First-principles data

r2SCAN meta-GGA gives Sc₂PtSn intermetallic in P4/mmm a lattice parameter along the a axis of 3.296 Å, a unit cell dimension c of 7.500 Å, a volumetric mass density of 8.231 g/cm³, an average nearest-neighbor distance ⟨dNN⟩ of 2.920 Å and a min. internuclear distance of 2.842 Å.
r2SCAN meta-GGA predicts that an As atom occupying a Ge lattice site (4-fold site) in barium iridium germanide BaIrGe₃ in I4mm (1/15 substitution) has a lattice parameter along the a axis of 4.561 Å, a unit cell dimension c of 10.23 Å, an average bond length at the dopant site (4 nearest neighbors) of 2.663 Å and a per-atom volume change ΔV/V0 of -0.076 %.